Compound  Symmetry  System  Method  Remark  Result
α-alumina  R-3c  Si<sub>Al</sub>-V<sub>Al</sub> pair, charge -1, spin 1/2, about C1 symmetry, nucleus: Si with 6 O at 1.75 to 1.88 Å, part of the defect, 7.92 Å from the atom with the most spin  HSE06  -  spin density integrated over the atom's Voronoi cell 0.000 electrons
HZO  Pc  Ga<sub>Hf</sub>-La<sub>Hf</sub> pair, polar orthorhombic phase, Hf and Zr in alternate (001) planes, charge -1, spin 1/2, about C1 symmetry, nucleus: La with 8 O at 2.31 to 2.93 Å, part of the defect, 4.48 Å from the atom with the most spin  DD-PBE0 on HSE06 geometries  this charge is never the stable one  spin density integrated over the atom's Voronoi cell 0.018 electrons
ZrSiO4  I41/amd  F on O's site next to P on Si's site, charge +1, spin 1/2, about Cs symmetry, nucleus: P with 3 O at 1.54 Å, part of the defect and with the most spin  HSE06  this charge is never the stable one  spin density integrated over the atom's Voronoi cell 0.498 electrons; PAW-sphere s spin population of the atom 0.112 electrons; p-orbital spin population in the atom's PAW sphere 0.224 electrons; d-projected spin magnetization within the atom's PAW sphere 0.048 electrons
m-zirconia  -  Hf<sub>Zr</sub>-Ti<sub>Zr</sub> pair, charge -1, spin 1/2, about C1 symmetry, nucleus: Zr with 7 O at 2.06 to 2.29 Å, 3.43 Å from the atom with the most spin  r2SCAN on HSE06 geometries  -  spin density integrated over the atom's Voronoi cell 0.006 electrons
monoclinic hafnium oxide  P2<sub>1</sub>/c  Al<sub>Hf</sub>-Nb<sub>Hf</sub> pair, charge -1, spin 1/2, about C1 symmetry, nucleus: Hf with 7 O at 2.04 to 2.26 Å, 3.47 Å from the atom with the most spin  DD-PBE0 on HSE06 geometries  -  spin density integrated over the atom's Voronoi cell 0.004 electrons
4H-SiC  P63mc  Sc on Si's site next to interstitial F, 4H polytype, charge +1, spin 1/2, on the quasi-cubic site of Si, about Cs symmetry, nucleus: Si with 4 C at 1.86 to 1.89 Å, 4.47 Å from the atom with the most spin, mean of 2 alike  DD-PBE0 on HSE06 geometries  -  spin density integrated over the atom's Voronoi cell 0.010 electrons
zinc-blende gallium phosphide  F-43m  O<sub>P</sub>-V<sub>Ga</sub> pair, charge -1, spin 1/2, about C1 symmetry, nucleus: Ga with 4 P at 2.34 to 2.38 Å, 2.34 Å from the atom with the most spin  DD-PBE0 on HSE06 geometries  -  spin density integrated over the atom's Voronoi cell 0.006 electrons
cubic indium phosphide  F-43m  O<sub>P</sub>-S<sub>P</sub> pair, charge +1, spin 1/2, about Cs symmetry, nucleus: P with 4 In at 2.55 to 2.58 Å, 2.58 Å from the atom with the most spin, mean of 2 alike  HSE06  this charge is never the stable one  spin density integrated over the atom's Voronoi cell 0.048 electrons; PAW-sphere s spin population of the atom 0.006 electrons; p-orbital spin population in the atom's PAW sphere 0.022 electrons; d-projected spin magnetization within the atom's PAW sphere 0.001 electrons